{"compound": "amorphous SiO2 with 4.1 OH per nm², carrying the product of Ru(chd)(CO)3 → Ru(chd)(CO)2* + CO", "system": "reaction Ru(chd)(CO)2* + H2 → Ru(chd)(CO)(H2)* + CO (with the co-reactant's H-H bond parted), 1.45 nm² cell, gas at 10 Pa", "method": "transition-state theory on ωB97M-V//r2SCAN+rVV10", "remark": "not checked against measurements; a higher saddle may lie on the way; one patch of a glass that a learned potential made; the precursor's own reaction is doubtful; the slab has a lower form", "log10 of net reaction events per site per second at 150 °C, disregarding competing reactions": -10.9, "log10 of net reaction events per site per second at 250 °C, disregarding competing reactions": -8.1, "log10 of net reaction events per site per second at 350 °C, disregarding competing reactions": -6.3, "log10 of net reaction events per site per second at 450 °C, disregarding competing reactions": -5.0}
{"compound": "clean Mo(110) surface", "system": "reaction MoOCl4 → MoOCl3* + Cl* at a full inhibitor layer of 3-hexyne (bound by hexyne → C6H9* + ½ H2; 3.3 per nm²), 1.54 nm² surface unit cell, gas-phase pressure of 10 Pa", "method": "transition-state theory on rev-vdW-DF2//r2SCAN+rVV10", "remark": "not checked against measurements; a product has no bond to the surface, and might desorb; the adsorbed precursor is ionized, so this holds only at about one per cell; the product can fall back, so it assumes a further step that takes 1 s; with estimated vibrations", "log10 of net reaction events per site per second at 250 °C, disregarding competing reactions": 2.7, "log10 of net reaction events per site per second at 400 °C, disregarding competing reactions": -1.0, "log10 of net reaction events per site per second at 550 °C, disregarding competing reactions": -3.3}
{"compound": "bare TiN(100)", "system": "reaction [C6H6N]* + Mo(C6H6)2 → [C6H6N]Mo(C6H6)* + C6H6 at a full inhibitor layer of aniline (bound by aniline → C6H6N* + ½ H2; 4.5 per nm²), less one molecule per cell,, 1.78 nm² cell, gas at 10 Pa", "method": "transition-state theory on r2SCAN+rVV10", "remark": "not checked against measurements; a structure isn't fully relaxed; an unconfirmed saddle; other bonds change too; with estimated vibrations", "log10 of net reaction events per site per second at 150 °C, disregarding competing reactions": -14.2, "log10 of net reaction events per site per second at 250 °C, disregarding competing reactions": -11.5, "log10 of net reaction events per site per second at 350 °C, disregarding competing reactions": -9.6}
{"compound": "amorphous HfO2 with 6.7 OH per nm²", "system": "reaction Hf(NMe2)4 → HfC8H24N4(H)* (in which the surface's O-H bond parts, with what it took from the surface in brackets; Hf(NMe2)4 = tetrakis(dimethylamido)hafnium) at a full inhibitor layer of hexanethiol (bound by HexSH + OH* → C6H13S* + H2O; 4.2 per nm²), less one molecule per cell,, 1.19 nm² cell, gas at 10 Pa", "method": "transition-state theory on ωB97M-V//r2SCAN+rVV10", "remark": "not checked against measurements; from a constrained structure, not a true saddle; one patch of a glass that a learned potential made; the product can fall back, so it assumes a further step that takes 1 s; the reference layer relaxed to a lower form; the top may be a constrained point on the way into the layer; with estimated vibrations", "log10 of net reaction events per site per second at 150 °C, disregarding competing reactions": -7.2, "log10 of net reaction events per site per second at 250 °C, disregarding competing reactions": -9.8, "log10 of net reaction events per site per second at 350 °C, disregarding competing reactions": -11.6}
{"compound": "amorphous Al₂O₃ surface bearing 7.2 OH groups per nm²", "system": "reaction OH* + Hacac → acac* + H2O (Hacac = acetylacetone (enol)), 1.11 nm² surface unit cell, gas-phase pressure of 10 Pa", "method": "transition-state theory on ωB97M-V//r2SCAN+rVV10", "remark": "r2SCAN+rVV10 missed its lab check on sticking probabilities; one patch of a glass that a learned potential made; other bonds change too; the slab has a lower form", "log10 of net reaction events per site per second at 150 °C, disregarding competing reactions": 3.9, "log10 of net reaction events per site per second at 250 °C, disregarding competing reactions": 4.3, "log10 of net reaction events per site per second at 350 °C, disregarding competing reactions": 4.1, "log10 of net reaction events per site per second at 450 °C, disregarding competing reactions": 3.7}
{"compound": "bare Cu(111)", "system": "reaction [C6H6N]* + HfCpCl3 → Cl* + [C6H6N]Hf(C5H5)Cl2 (HfCpCl3 = trichloro(cyclopentadienyl)hafnium) at a full inhibitor layer of aniline (bound by aniline → C6H6N* + ½ H2; 5.4 per nm²), 1.48 nm² cell, gas at 10 Pa", "method": "transition-state theory on rev-vdW-DF2//r2SCAN+rVV10", "remark": "not checked against measurements; a surface atom is drawn up, over an unknown barrier; an inhibitor lifts off the surface, over an unknown barrier; from a constrained structure, not a true saddle; includes a rearrangement of the surface; the separated products may be too high; the top may be a constrained point on the way into the layer; the true top may be higher; with estimated vibrations", "log10 of net reaction events per site per second at 150 °C, disregarding competing reactions": -14.8, "log10 of net reaction events per site per second at 250 °C, disregarding competing reactions": -12.2, "log10 of net reaction events per site per second at 350 °C, disregarding competing reactions": -10.4}
{"compound": "clean Ru(0001) surface", "system": "reaction Hf(OiPr)4 → C12H27HfO4* + H* (by C-H scission; Hf(OiPr)4 = tetraisopropoxohafnium) at a full inhibitor layer of aniline (bound by aniline → C6H6N* + ½ H2; 1.9 per nm²), less one molecule per cell,, 1.57 nm² surface unit cell, gas-phase pressure of 10 Pa", "method": "transition-state theory on r2SCAN+rVV10", "remark": "not checked against measurements; assumes that the H is carried off; with estimated vibrations", "log10 of net reaction events per site per second at 150 °C, disregarding competing reactions": 2.4, "log10 of net reaction events per site per second at 250 °C, disregarding competing reactions": 3.9, "log10 of net reaction events per site per second at 350 °C, disregarding competing reactions": 4.0}
{"compound": "monoclinic ZrO₂(1̄11), hydroxylated (4.5 bridging OH per nm²)", "system": "reaction [C6H6N]* + Hf(NMe2)4 → NMe2* + [C6H6N]Hf(NMe2)3* (Hf(NMe2)4 = tetrakis(dimethylamido)hafnium) at a full inhibitor layer of aniline (bound by aniline + OH* → C6H6N* + H2O; 2.3 per nm²), 1.33 nm² surface unit cell, gas-phase pressure of 10 Pa", "method": "transition-state theory on rev-vdW-DF2//r2SCAN+rVV10", "remark": "not checked against measurements; from a constrained structure, not a true saddle; in the adsorbed product the ligand only bridges to the surface; the product can fall back, so it assumes a further step that takes 1 s; the top may be a constrained point on the way into the layer; with estimated vibrations", "log10 of net reaction events per site per second at 150 °C, disregarding competing reactions": -17.5, "log10 of net reaction events per site per second at 250 °C, disregarding competing reactions": -18.2, "log10 of net reaction events per site per second at 350 °C, disregarding competing reactions": -18.7}
{"compound": "clean W(110) surface", "system": "reaction Mo(cht)(CO)3 → Mo(cht)(CO)2* + CO* (Mo(cht)(CO)3 = tricarbonyl(cycloheptatriene)molybdenum) at a full inhibitor layer of acetylacetone (enol) (bound by Hacac → C5H7O2* + ½ H2; 2.7 per nm²), 1.48 nm² surface unit cell, gas-phase pressure of 10 Pa", "method": "transition-state theory on rev-vdW-DF2//r2SCAN+rVV10", "remark": "not checked against measurements; from a constrained structure, not a true saddle; other bonds change too; the top may be a constrained point on the way into the layer; with estimated vibrations", "log10 of net reaction events per site per second at 150 °C, disregarding competing reactions": -22.0, "log10 of net reaction events per site per second at 250 °C, disregarding competing reactions": -18.7, "log10 of net reaction events per site per second at 350 °C, disregarding competing reactions": -16.4}
{"compound": "amorphous MoO₃ with 4.1 × 10¹⁴ OH/cm² (model of Mo native oxide)", "system": "reaction Hf(NMe2)4 → Hf(NMe2)3* + NMe2* (Hf(NMe2)4 = tetrakis(dimethylamido)hafnium), 1.46 nm² surface unit cell, gas-phase pressure of 10 Pa", "method": "transition-state theory on HSE06-D3(BJ)//r2SCAN+rVV10", "remark": "r2SCAN+rVV10 missed its lab check on sticking probabilities; a structure isn't fully relaxed; an electron probably moves on adsorption; crowded by its periodic images; from a constrained structure, not a true saddle; its electronic state is in doubt; one patch of a glass that a learned potential made; with estimated vibrations", "log10 of net reaction events per site per second at 150 °C, disregarding competing reactions": -3.5, "log10 of net reaction events per site per second at 250 °C, disregarding competing reactions": -0.4, "log10 of net reaction events per site per second at 350 °C, disregarding competing reactions": 1.5, "log10 of net reaction events per site per second at 450 °C, disregarding competing reactions": 1.2}
{"compound": "amorphous Si₃N₄ with 4.3×10¹⁴ cm⁻² NH₂ and 4.3×10¹⁴ cm⁻² NH", "system": "reaction NH2* + benzotriazole → C6H4N3* + NH3, 1.16 nm² surface unit cell, gas-phase pressure of 10 Pa", "method": "transition-state theory on r2SCAN+rVV10", "remark": "this method missed its lab check on sticking probabilities; its edge-sharing tetrahedra may be unusually reactive; one patch of a glass that a learned potential made; the saddle may be that of another motion; the slab has a lower form", "log10 of net reaction events per site per second at 150 °C, disregarding competing reactions": -2.2, "log10 of net reaction events per site per second at 250 °C, disregarding competing reactions": -1.8, "log10 of net reaction events per site per second at 350 °C, disregarding competing reactions": -1.6, "log10 of net reaction events per site per second at 450 °C, disregarding competing reactions": -1.3}
{"compound": "Ge(100)-(2×1) with H-Ge-Ge-H surface dimers (one H per dimer atom)", "system": "reaction Ge-H* + SiH3Cl → Ge-SiH2Cl* + H2, 1.28 nm² surface unit cell, gas-phase pressure of 10 Pa", "method": "transition-state theory on optB88-vdW//r2SCAN+rVV10", "remark": "r2SCAN+rVV10 missed its lab check on sticking probabilities; with estimated vibrations", "log10 of net reaction events per site per second at 150 °C, disregarding competing reactions": -18.3, "log10 of net reaction events per site per second at 250 °C, disregarding competing reactions": -14.6, "log10 of net reaction events per site per second at 350 °C, disregarding competing reactions": -12.1, "log10 of net reaction events per site per second at 450 °C, disregarding competing reactions": -10.2}
{"compound": "clean Co(0001) surface", "system": "reaction AcOH → OAc* + H* (by O-H scission; AcOH = acetic acid), 0.84 nm² surface unit cell, gas-phase pressure of 10 Pa", "method": "transition-state theory on rev-vdW-DF2//r2SCAN+rVV10", "remark": "this method missed its lab check on sticking probabilities; assumes that the H is carried off", "log10 of net reaction events per site per second at 150 °C, disregarding competing reactions": 4.2, "log10 of net reaction events per site per second at 250 °C, disregarding competing reactions": 3.7, "log10 of net reaction events per site per second at 350 °C, disregarding competing reactions": 3.2, "log10 of net reaction events per site per second at 450 °C, disregarding competing reactions": 2.9}